DFT results

| Crystal | Space group | Case | Theory | Result |
|---|---|---|---|---|
| ZnGa4As4S | R3m, no. 160 | - | DFT-r2SCAN | ε(0) 13 |
| Ta5W2 | I4/mmm, no. 139 | (107)-oriented surface | DFT-r2SCAN | work function Φ 4.9 eV |